Computed values

r2SCAN gives the 90° Shockley partial dislocation in indium arsenide (InAs) [F-43m] (Burgers vector 1/6⟨112⟩, line along ⟨110⟩, glide plane (111), core structure: glide set, with the single-period reconstruction, dipole array with cores 21 Å apart) (remark: not checked against measurements) a smallest bond angle (at the As core) of 97 degrees, a largest bond angle (at the As core) of 132 degrees, a lowest change in an atom's Voronoi volume from the bulk (at the As core) of -5.7 % and a highest change in an atom's Voronoi volume from the bulk (at the As core) of 4.8 %.